DFT results

| compound | symmetry | theory | result |
|---|---|---|---|
| monoclinic Cu$_3$Ge$_{10}$Ni$_9$Si$_2$ | Pm | PBEsol | volumetric mass density 7.82 g/cm^3; energy relative to competing phases 47 meV/atom; total DOS at the Fermi energy 0.35 per eV per atom |
| monoclinic HgNiSe$_2$ | C2/m | r2SCAN+rVV10 | volumetric mass density 8.04 g/cm^3; energy relative to competing phases 76 meV/atom; crystal binding energy relative to isolated atoms 3.02 eV/atom |
| monoclinic Ga$_2$O$_3$Sn$_2$ | P2/m | r2SCAN+rVV10 | volumetric mass density 6.14 g/cm^3; energy relative to competing phases 172 meV/atom; crystal binding energy relative to isolated atoms 4.44 eV/atom; total DOS at the Fermi energy 0.12 per eV per atom |
| orthorhombic SiV$_4$ | Pmn2$_1$ | r²SCAN | volumetric mass density 5.92 g/cm^3; energy relative to competing phases 48 meV/atom; crystal binding energy relative to isolated atoms 5.04 eV/atom; total DOS at the Fermi energy 0.82 per eV per atom |